Simulation summary

According to HSE06, the (110) surface of CaLaCuGa (space group F-43m) (10.2 Å film) has a calculated energy band gap of 0.0 eV.
According to r²SCAN, the (010) face of Mn6Ga5Al (space group Cmmm, no. 65) (5.7 Å slab) (remark: doubtful) has a spin polarization around the Fermi energy of -38.57 %.
According to GGA-PBEsol, YVGe (space group P4/nmm, no. 129) has an incompressibility of 104 GPa.
At the GGA-PBEsol level, the (10-10) face of La2PtAs2 (space group P6_3/mmc, no. 194) (11.3 Å slab) shows a surface formation energy of 1.3 J m⁻².